Q: What does PET-OMAD-S (machine-learned potential) give for CaMg₅La₂ [I4/mmm] (remark: without LO-TO splitting)?
A: The ω_max(Γ) is 225 cm-1.

Q: What does DFT (PBEsol) give for Ru₂Rh₃Pt₄ [C2/m] (remark: without LO-TO splitting)?
A: The ω_max(Γ) is 233 cm-1.

Task: estimate the DFT (r2SCAN) result for HfCo4As2 [P42/mnm] (remark: doubtful; without LO-TO splitting).
Answer: ω_max(Γ) 321 cm-1

Task: estimate the SevenNet-0 (machine-learned potential) result for Sc₄RhPd₂Ag [R-3m] (remark: without LO-TO splitting).
Answer: ω_max(Γ) 174 cm-1

Task: estimate the DFT (r2SCAN) result for RhCo [I4₁/amd] (remark: doubtful; without LO-TO splitting).
Answer: ω_max(Γ) 236 cm-1

Task: estimate the PET-OMat-S (machine-learned potential) result for BaYCo₄P₄ [P4/mmm] (remark: without LO-TO splitting).
Answer: ω_max(Γ) 359 cm-1

Task: estimate the PET-OMat-S (machine-learned potential) result for Ca₃PdIn₃Ge₂ [P-62m] (remark: without LO-TO splitting).
Answer: ω_max(Γ) 197 cm-1

Task: estimate the PET-OMAD-S (machine-learned potential) result for LaHf₂Ir₂ [I4/mmm] (remark: without LO-TO splitting).
Answer: ω_max(Γ) 174 cm-1